DFT results

Compound	System	Theory	Remark	Segregation energy from its most stable site in bulk Cu (negative if bound) (mean per solute atom) [eV]
N at the asymmetric 52.2° grain boundary (3 $\bar{4}$ 0)/(2 $\bar{1}$1 10) (Σ75) in fcc Cu	lowest arrangement found, 8.34 solute atoms per nm²	RPBE	not checked against measurements; the solute changed the boundary's structure; a lower structure may exist	-0.87